DFT results

* Sn₃GeS₃Se₅ in #156, neutral Se vacancy (V_Se) (site 3 of 5), 48-atom host supercell: ωB97X (remark: doubtful: the run may have ended in a false, metastable or unconverged electronic or spin state) computed energy gap between occupied and unoccupied states 0.000 eV, total magnetic moment per cell 0.500 Bohr magnetons, largest atomic spin magnetic moment 0.051 Bohr magnetons
* rhombohedral bismuth selenide in #166, Ti incorporated on the Bi sublattice (Ti_Bi), substituted fraction x = 1/14: HSE06+D3(BJ) computed energy gap between occupied and unoccupied states 0.686 eV, total magnetic moment per cell 1 Bohr magnetons, largest atomic spin magnetic moment 0.923 Bohr magnetons
* Ba₃VO₅ in #140, Sr incorporated on the Ba sublattice (Sr_Ba) (10-fold site), substituted fraction x = 1/12: HSE06 computed energy gap between occupied and unoccupied states 2.353 eV, total magnetic moment per cell 4 Bohr magnetons, largest atomic spin magnetic moment 0.904 Bohr magnetons
* alpha-MoO3 in Pnma, Fe substituting for Mo, 25% Fe: EV93 computed energy gap between occupied and unoccupied states 0.000 eV
* ZnTa₂N₄ in #141: PBEsol+SOC computed energy gap between occupied and unoccupied states 0.181 eV
* α-Cu3V2O8 in P-1, W substituting for V, 1 in 4: HISS computed energy gap between occupied and unoccupied states 1.063 eV, total magnetic moment per cell 5 Bohr magnetons, largest atomic spin magnetic moment 0.808 Bohr magnetons
* InGa₅AlAs₇ in #160, neutral As vacancy (V_As) (site 5 of 7), 42-atom host supercell: HSE06 computed energy gap between occupied and unoccupied states 0.000 eV, largest atomic spin magnetic moment 0.129 Bohr magnetons
* SnGe₂SSe₂ in #156, Ga incorporated on the Sn sublattice (Ga_Sn) (next to 3 S and 3 Se), 25% Ga substitution: HSE06 computed energy gap between occupied and unoccupied states 0.000 eV
* Na₅Co₂S₄Br in #107, neutral Na vacancy (V_Na) (14-fold site), 36-atom host supercell: HSE06 computed energy gap between occupied and unoccupied states 1.637 eV, total magnetic moment per cell 1 Bohr magnetons, largest atomic spin magnetic moment 2.682 Bohr magnetons
* Mn2FeC6N6 in P-31m, neutral Mn vacancy, 30-atom cell: DD-r²SCANH computed energy gap between occupied and unoccupied states 2.707 eV, total magnetic moment per cell 3 Bohr magnetons, largest atomic spin magnetic moment 4.538 Bohr magnetons
* Hf₃ZrS₅Se₃ in #156, neutral antisite S on the Se sublattice (S_Se) (site 2 of 3), 36-atom host supercell: rVV10 computed energy gap between occupied and unoccupied states 0.183 eV
* Tl₂PdHg₂Cl₈ in #12, Ca incorporated on the Tl sublattice (Ca_Tl), substituted fraction x = 1/4: r²SCAN computed energy gap between occupied and unoccupied states 0.000 eV
* Cd7STe6 in R3m, Ga substituting for Cd (site 5 of 7), 1 in 21: vdW-DF2 computed energy gap between occupied and unoccupied states 0.000 eV
* CdHg₃S₃Se in #160: r²SCAN+rVV10 computed energy gap between occupied and unoccupied states 0.000 eV
* Pb₃SnS₄ in #6, neutral S vacancy (V_S) (site 3 of 4), 32-atom host supercell: optB88-vdW computed energy gap between occupied and unoccupied states 0.000 eV
* Sc₃BSn in #221: HSE06 computed energy gap between occupied and unoccupied states 0.000 eV
* Rb₅AgSb₂ in #166, neutral antisite Rb on the Ag sublattice (Rb_Ag), 32-atom host supercell: HSE06 computed energy gap between occupied and unoccupied states 0.967 eV
* CaLa₂RuO₆ in #14, neutral interstitial La (Laᵢ), 40-atom host supercell: HSE06 computed energy gap between occupied and unoccupied states 1.797 eV, total magnetic moment per cell 5 Bohr magnetons, largest atomic spin magnetic moment 1.317 Bohr magnetons
* Mg3In2SnO8 in Cm, neutral O vacancy (site 5 of 8), 28-atom cell: HISS computed energy gap between occupied and unoccupied states 1.519 eV
* CdAt₂, neutral antisite At on the Cd sublattice (At_Cd) in a sheet, 36-atom host supercell: HSE12 computed energy gap between occupied and unoccupied states 1.348 eV, total magnetic moment per cell 3 Bohr magnetons, largest atomic spin magnetic moment 1.244 Bohr magnetons
* w-boron nitride, Sb incorporated on the B sublattice (Sb_B), substituted fraction x = 1/24: GFN1-xTB (tight binding) computed energy gap between occupied and unoccupied states 4.528 eV
* ordered Zr₀.₇₅Ti₀.₂₅Te₂, Cl incorporated on the Te sublattice (Cl_Te) (next to 1 Ti and 2 Zr) in a sheet, substituted fraction x = 1/24: HSE06 computed energy gap between occupied and unoccupied states 0.000 eV
* Ga₇NiSb₈ in #115, pair in the far arrangement: LDA computed energy gap between occupied and unoccupied states 0.000 eV
* Y₂ScN₃ in #71: LDA computed energy gap between occupied and unoccupied states 0.046 eV
* ordered Sn₀.₅Ge₀.₅Te in #6, neutral Te vacancy (V_Te) (site 4 of 4), 32-atom host supercell: HSE06 computed energy gap between occupied and unoccupied states 0.000 eV
* InGa4NAs4 in R3m, neutral Ga vacancy (site 1 of 4), 40-atom cell: HSE06 computed energy gap between occupied and unoccupied states 0.000 eV
* Cd3HgZn4Te8 in R3m, V substituting for Zn (site 2 of 4), 1 in 12: LDA (remark: doubtful: the moment doesn't fit the electron count, so bands are partly filled on this k-mesh) computed energy gap between occupied and unoccupied states 0.000 eV
* CrIn₂SbO₈ in #65, F incorporated on the O sublattice (F_O) (next to 1 Cr), substituted fraction x = 1/16: HSE12 computed energy gap between occupied and unoccupied states 1.992 eV, total magnetic moment per cell 3 Bohr magnetons, largest atomic spin magnetic moment 2.062 Bohr magnetons
* InGaSTe in #187, neutral O interstitial (Oᵢ), 32-atom host supercell: rVV10 computed energy gap between occupied and unoccupied states 0.000 eV
* Ta2O5 in Cmmm, Er substituting for Ta, 1 in 12: HSE06 computed energy gap between occupied and unoccupied states 0.000 eV, total magnetic moment per cell 5 Bohr magnetons, largest atomic spin magnetic moment 3.338 Bohr magnetons
* NaSrBO₃ (sodium strontium orthoborate) in #14, neutral B vacancy (V_B), 48-atom host supercell: HSE06 computed energy gap between occupied and unoccupied states 2.270 eV, total magnetic moment per cell 3 Bohr magnetons, largest atomic spin magnetic moment 0.991 Bohr magnetons
* ordered Sn₀.₃₇₅Ge₀.₃₁₂₅Si₀.₃₁₂₅ in #156: optB88-vdW computed energy gap between occupied and unoccupied states 0.000 eV